Computed values

gaseous Al(O2CH)3, name: tris(formato)aluminium; binary-encounter-Bethe (BEB) theory on Hartree-Fock orbitals with an ωB97M-V threshold (remark: not checked against measurements); peak total electron-impact ionization cross section 14.6 Å²; electron energy at the peak of the ionization cross section 98 eV
MgO (Fm-3m), hydrogen interstitial (H_i), ground-state configuration along the migration path; DFT-HSE06 (remark: not checked against measurements); isotropic principal value of the elastic dipole (positive if it expands the crystal) (charge -1, Fermi level at the valence band top) 11.8 eV
a-InZnO (In:Zn = 1:5), O atom (bonded to 4 Zn; to 5 Zn without the defect; 3.04 Å from the defect) at an O vacancy holding one H (charge -1; as H on metal; the missing O was bonded to 4 Zn; nearest metals Zn at 1.8 Å, Zn at 1.9 Å, Zn at 2.2 Å, Zn at 2.8 Å and Zn at 3.4 Å); LAK on r2SCAN geometries (remark: such values missed their lab check; a learned potential made the glass; it may ionize in a larger cell; metals trap two of the electrons, and in HSE06 such forms are almost never as stable as charge +1; the sign means little, as η is near 1); quadrupole coupling C_Q of ¹⁷O -3.01 MHz
InGaZnO4 (P2/m), nitrogen interstitial (N_i), Ga and Zn ordered in rows, charge +3, C1 symmetry, local vibrational mode: the highest of 3 found about its light atoms, mainly a stretch of O-N; DFT-r2SCAN (remark: its lab check passed, but had no case like this; further local modes may be missing); harmonic wavenumber 1321 cm-1; harmonic wavenumber (¹⁵N in place of ¹⁴N at the defect's N) 1295 cm-1; harmonic wavenumber (¹⁸O in place of ¹⁶O at an O 1.25 Å from the defect's N) 1293 cm-1